{"compound": "ErInSnCl6", "space_group": "P312, No. 149", "method": "r2SCAN+rVV10 shifted to the HSE06 gap", "index of refraction at 589 nm for light polarized perpendicular to the c-axis": 2.04, "real part of the refractive index for E ∥ c at 589 nm": 1.98}
{"compound": "KNaHfF6", "space_group": "P-31c", "method": "r2SCAN shifted to the HSE06 gap", "index of refraction at 589 nm for light polarized perpendicular to the c-axis": 1.39, "real part of the refractive index for E ∥ c at 589 nm": 1.38}
{"compound": "ordered LaBr2.5Cl0.5", "space_group": "Pm, No. 6", "method": "r2SCAN+rVV10 shifted to the HSE06 gap", "RI at 589 nm (31° from the c axis)": 2.03, "real part of the refractive index at 589 nm with the electric field 59° off the a axis": 2.05, "refractive index along the b axis at 589 nm": 2.08}
{"compound": "PuH2Br6", "space_group": "C2/c, No. 15", "method": "r2SCAN+rVV10 shifted to the HSE06 gap", "RI at 589 nm (48° from the c axis)": 2.13, "real part of the refractive index at 589 nm with the electric field 41° off the a axis": 2.23, "refractive index along the b axis at 589 nm": 2.40}
{"compound": "Li2NbI6", "space_group": "R-3, No. 148", "method": "r2SCAN+rVV10 shifted to the HSE06 gap", "index of refraction at 589 nm for light polarized perpendicular to the c-axis": 2.74, "real part of the refractive index for E ∥ c at 589 nm": 2.85}
{"compound": "KBa2UO5", "space_group": "Immm", "method": "r2SCAN+U shifted to the HSE06 gap", "a-axis refractive index at 589 nm": 1.90, "refractive index along the b axis at 589 nm": 1.90, "real part of the refractive index for E ∥ c at 589 nm": 1.98}
{"compound": "K8Bi2Se", "space_group": "Immm", "method": "r2SCAN+rVV10 shifted to the HSE06 gap", "a-axis refractive index at 589 nm": 3.00, "refractive index along the b axis at 589 nm": 2.88, "real part of the refractive index for E ∥ c at 589 nm": 2.93}
{"compound": "C16H18CuO10", "space_group": "P-1, No. 2", "method": "r2SCAN+rVV10 shifted to the HSE06 gap", "n(589 nm) nearly ⊥ bc": 1.52, "RI at 589 nm (17° from the c axis)": 1.79, "real part of the refractive index at 589 nm with the electric field 38° off the b axis": 1.98}
{"compound": "Rb2PbSnBr6", "space_group": "P2_1/c, No. 14", "method": "r2SCAN shifted to the HSE06 gap+SOC", "a-axis refractive index at 589 nm": 2.35, "refractive index along the b axis at 589 nm": 2.41, "refractive index n for 589 nm light polarised normal to (001)": 2.45}
{"compound": "AgMg2WO6", "space_group": "P1, No. 1", "method": "r2SCAN shifted to the HSE06 gap", "RI at 589 nm (41° from the c axis)": 1.50, "real part of the refractive index at 589 nm with the electric field 30° off the a axis": 1.78, "real part of the refractive index at 589 nm with the electric field 29° off the b axis": 2.07}
{"compound": "RbHfF5", "space_group": "Cmce, No. 64", "method": "r2SCAN shifted to the HSE06 gap", "a-axis refractive index at 589 nm": 1.54, "refractive index along the b axis at 589 nm": 1.51, "real part of the refractive index for E ∥ c at 589 nm": 1.51}
{"compound": "Rb2TlScBr6", "space_group": "R-3, No. 148", "method": "r2SCAN+rVV10 shifted to the HSE06 gap", "index of refraction at 589 nm for light polarized perpendicular to the c-axis": 1.93, "real part of the refractive index for E ∥ c at 589 nm": 1.89}
{"compound": "Ag2CoBr4", "space_group": "I-42m, No. 121", "method": "r2SCAN+U+rVV10 shifted to the HSE06 gap", "index of refraction at 589 nm for light polarized perpendicular to the c-axis": 2.15, "real part of the refractive index for E ∥ c at 589 nm": 2.02}
{"compound": "Fr5HCl4", "space_group": "Immm, No. 71", "method": "r2SCAN+rVV10 shifted to the HSE06 gap", "a-axis refractive index at 589 nm": 1.67, "refractive index along the b axis at 589 nm": 1.68, "real part of the refractive index for E ∥ c at 589 nm": 1.67}
{"compound": "Na8Ga2O7", "space_group": "P2_1/c, No. 14", "method": "r2SCAN shifted to the HSE06 gap", "real part of the refractive index at 589 nm with the electric field 7° off the a axis": 1.67, "refractive index along the b axis at 589 nm": 1.67, "refractive index n for 589 nm light polarised almost normal to the a–b plane": 1.68}
{"compound": "LiTlSnF4", "space_group": "P2_1/m, No. 11", "method": "r2SCAN shifted to the HSE06 gap", "real part of the refractive index at 589 nm with the electric field 31° off the a axis": 1.82, "RI at 589 nm (18° from the c axis)": 1.89, "refractive index along the b axis at 589 nm": 2.00}
{"compound": "MgGa2SiAs4", "space_group": "I-42m, No. 121", "method": "r2SCAN shifted to the HSE06 gap", "index of refraction at 589 nm for light polarized perpendicular to the c-axis": 3.58, "real part of the refractive index for E ∥ c at 589 nm": 3.73}
{"compound": "LiMnF5", "space_group": "Pmmn", "method": "r2SCAN+U shifted to the HSE06 gap", "a-axis refractive index at 589 nm": 1.66, "refractive index along the b axis at 589 nm": 1.66, "real part of the refractive index for E ∥ c at 589 nm": 1.56}
{"compound": "NaTiGe(PO4)3", "space_group": "R-3, No. 148", "method": "r2SCAN shifted to the HSE06 gap", "index of refraction at 589 nm for light polarized perpendicular to the c-axis": 1.75, "real part of the refractive index for E ∥ c at 589 nm": 1.77}
{"compound": "Rb2NaBAs2", "space_group": "C2/m, No. 12", "method": "r2SCAN+rVV10 shifted to the HSE06 gap", "refractive index along the b axis at 589 nm": 2.14, "refractive index n for 589 nm light polarised almost normal to the a–b plane": 2.70, "real part of the refractive index at 589 nm with the electric field 7° off the a axis": 2.87}
{"compound": "RbGaHfBr6", "space_group": "P-31c, No. 163", "method": "r2SCAN+rVV10 shifted to the HSE06 gap", "index of refraction at 589 nm for light polarized perpendicular to the c-axis": 2.09, "real part of the refractive index for E ∥ c at 589 nm": 1.92}
{"compound": "BaY2PtO5", "space_group": "P4/mbm, No. 127", "method": "r2SCAN shifted to the HSE06 gap", "index of refraction at 589 nm for light polarized perpendicular to the c-axis": 2.23, "real part of the refractive index for E ∥ c at 589 nm": 2.29}
{"compound": "La3ZnAlS7", "space_group": "P6_3, No. 173", "method": "r2SCAN shifted to the HSE06 gap", "index of refraction at 589 nm for light polarized perpendicular to the c-axis": 2.60, "real part of the refractive index for E ∥ c at 589 nm": 2.49}
{"compound": "C24H16N2", "space_group": "P-1, No. 2", "method": "r2SCAN+rVV10 shifted to the HSE06 gap", "real part of the refractive index at 589 nm with the electric field 38° off the b axis": 1.60, "real part of the refractive index at 589 nm with the electric field 14° off the a axis": 2.08, "RI at 589 nm (21° from the c axis)": 3.95}
{"compound": "NaPbYBr6", "space_group": "P-31c, No. 163", "method": "r2SCAN shifted to the HSE06 gap+SOC", "index of refraction at 589 nm for light polarized perpendicular to the c-axis": 2.08, "real part of the refractive index for E ∥ c at 589 nm": 2.07}
{"compound": "Sr5Nb4O15", "space_group": "P-3m1", "method": "r2SCAN shifted to the HSE06 gap", "index of refraction at 589 nm for light polarized perpendicular to the c-axis": 2.19, "real part of the refractive index for E ∥ c at 589 nm": 2.09}
{"compound": "Ba2SiAs2", "space_group": "P2_1/c, No. 14", "method": "r2SCAN+rVV10 shifted to the HSE06 gap", "n(589 nm) nearly ⊥ bc": 2.67, "refractive index along the b axis at 589 nm": 3.43, "RI at 589 nm (5° from the c axis)": 4.20}
{"compound": "TlGdMnS3", "space_group": "Cmcm, No. 63", "method": "r2SCAN+rVV10 shifted to the HSE06 gap", "a-axis refractive index at 589 nm": 2.70, "refractive index along the b axis at 589 nm": 2.54, "real part of the refractive index for E ∥ c at 589 nm": 2.67}
{"compound": "BiVO4", "space_group": "C2, No. 5", "method": "r2SCAN shifted to the HSE06 gap", "refractive index along the b axis at 589 nm": 2.11, "RI at 589 nm (4° from the c axis)": 2.13, "n(589 nm) nearly ⊥ bc": 2.33, "lab value": "BiVO4 (phase not stated): refractive index 2.45 (single crystal, at 670 nm, mean refractive index)"}
{"compound": "K3Pr2SmO6", "space_group": "C2/m, No. 12", "method": "r2SCAN shifted to the HSE06 gap", "refractive index n for 589 nm light polarised normal to (001)": 1.81, "a-axis refractive index at 589 nm": 1.91, "refractive index along the b axis at 589 nm": 1.91}
{"compound": "RbKCuBr4", "space_group": "P2_1/m, No. 11", "method": "r2SCAN+rVV10 shifted to the HSE06 gap", "refractive index n for 589 nm light polarised almost normal to the a–b plane": 1.80, "real part of the refractive index at 589 nm with the electric field 6° off the a axis": 1.81, "real part of the refractive index at 589 nm with the electric field 6° off the b axis": 3.07}
{"compound": "C9H11FN2O3", "space_group": "P-1, No. 2", "method": "r2SCAN+rVV10 shifted to the HSE06 gap", "real part of the refractive index at 589 nm with the electric field 51° off the b axis": 1.51, "real part of the refractive index at 589 nm with the electric field 33° off the a axis": 1.75, "RI at 589 nm (35° from the c axis)": 1.95}